First-principles data

[DFT (r2SCAN)] A-La2O3, Al–Si complex (Al(La)–Si(La)), charge -1, C1 symmetry, local vibrational mode: the 3rd highest of 7, mainly a stretch of O-Si (remark: its lab check passed, but had no case like this; the structure may be metastable in r2SCAN): harmonic wavenumber = 686 cm-1, harmonic wavenumber (³⁰Si in place of ²⁸Si at the defect's Si) = 679 cm-1, harmonic wavenumber (¹⁸O in place of ¹⁶O at an O 1.72 Å from the defect's Si) = 665 cm-1
[PBEsol on r2SCAN geometries] tetragonal Al3Nb in I4/mmm, La solute, rich limits set by the pure elements or spontaneous vacancies, ignoring other compounds (remark: the same calculation in r2SCAN missed its lab check): equilibrium activation energy of diffusion by Al vacancies, from its most stable site (Nb-rich) = 3.10 eV, equilibrium activation energy of diffusion by Al vacancies, from its most stable site (Al-rich) = 5.65 eV
[DFT (r2SCAN)] tungstenite (WS2) in P6_3/mmc, C–vacancy complex (C(S)–v(W)), 2H polytype, at the measured lattice, charge 0, C1 symmetry, local vibrational mode: the 4th highest of 6, mostly of atoms other than the defect's C (remark: may lie within the host's longitudinal optical band): share of the mode's kinetic energy (on a nearby S) = 0.46, share of the mode's kinetic energy (on an S 1.80 Å from the defect's C) = 0.12, share of the mode's kinetic energy (on an S 1.79 Å from the defect's C) = 0.11, share of the mode's kinetic energy (on an S 1.81 Å from the defect's C) = 0.08
[rev-vdW-DF2] the reaction Al(CH3)3* → Al(CH3)2* + CH3* on Al-terminated Al3Ti(110) precovered with 8.6 Br per nm², 1.4 nm² cell (remark: this method missed its lab check on clean surfaces' barriers; the layer has a lower arrangement that the search missed; the surface itself rearranges; counts from the reactant's rearranged layer; the top may be too high, as its layer is in a higher form than the reactant's; may include a further rebuilding of the surface; any barrier to entering the layer is left out): energy of the transition state relative to the gas-phase reactant = 0.23 eV
[hybrid DFT (HSE06)] beta-Si3N4, Pd on the Si site (Pd(Si)), charge 0, spin 1, about C1 symmetry, nucleus: Si with 4 N at 1.71 to 1.75 Å, 2.89 Å from the atom with the most spin (remark: the ground state is unsure; the isotropic part lacks core polarization): principal ²⁹Si hyperfine value (smallest in size) = 5.62 MHz, principal ²⁹Si hyperfine value (middle in size) = 6.92 MHz, principal ²⁹Si hyperfine value (largest in size) = 7.00 MHz
[r2SCAN on HSE06 geometries] wurtzite GaN, As–Mn complex (As(N)–Mn(Ga)), charge 0, spin 2, about C3v symmetry, nucleus: Ga with 4 N at 1.92 to 1.96 Å, 3.26 Å from the atom with the most spin, mean of 6 alike (remark: the isotropic part lacks core polarization; in a test radical the isotropic part was over 25% off the all-electron value): isotropic ⁶⁹Ga hyperfine coupling a = 20.5 MHz, axial ⁶⁹Ga hyperfine coupling b (A∥ = a + 2b) = 1.08 MHz
[LAK on r2SCAN geometries] amorphous In-Ga-Zn oxide (In:Ga:Zn = 3:2:1), Ga atom (bonded to 5 O at 1.87 to 2.15 Å), defect-free, quenched sample 6 (remark: such values missed their lab check; a learned potential made the glass): quadrupole coupling C_Q of ⁷¹Ga = -12.0 MHz
[r2SCAN + Landauer transport] Ag solute at the Ir Σ5(310)[001] STGB (fcc), substituting for Ir, 1.07 solute atoms per nm² (remark: this method missed its lab check on pure metals' clean boundaries; may not be converged): specific resistance added to the clean boundary's = -0.004 fΩ m², specific resistance = 0.785 fΩ m², mean electron reflection probability = 61.6 %, Landauer conductance per area = 0.7846 ×10¹⁵ S/m²